DFT results

An interstitial B atom in non-crystalline Zn20Sn20O60 (at.%) (avg. over sites) was studied in r2SCAN (remark: the same calculation in HSE06 failed its lab check; a learned potential made the glass; only 2 of 6 sites gave a value), where its transition level above valence band (+3/+2) equals 1.41 eV and its transition level above valence band (+2/+1) equals 0.80 eV. Within r2SCAN, amorphous In39Sn35Ga26 oxide (remark: a learned potential made the glass) is found to have a static dielectric constant of 14.168. non-crystalline (SnO2)0.469(ZnO)0.389(Ga2O3)0.143 was studied in r2SCAN+rVV10 (remark: a learned potential made the glass), where its density equals 6.08 g/cm³. glassy Ga0.29In0.29Sn0.29Zn0.13Ox was studied in r2SCAN+rVV10 (remark: a learned potential made the glass), where its density equals 6.30 g/cm³.